Calculated properties

Crystal, Symmetry, Case, Theory, Shortest bond length of B at the dislocation core in the 0 charge state [Å], "q_Löwdin(B) at the dislocation core, defect charge q = 0 [e]", "Distance of the lowest-energy site from the dislocation core centre, charge state 0 [Å]", "Excess Voronoi volume, in the undecorated dislocation core, of the lowest-energy site for defect charge 0 [%]"
GaN, P6₃mc, "B on Ga's site at the threading edge (a-type) dislocation, Burgers vector 1/3⟨11-20⟩, line along [0001], glide plane (1-100), core structure: 5/7 ring, one defect per 10.4 Å of line", DFT-r2SCAN, 1.40, 0.30, 1.6, 12.8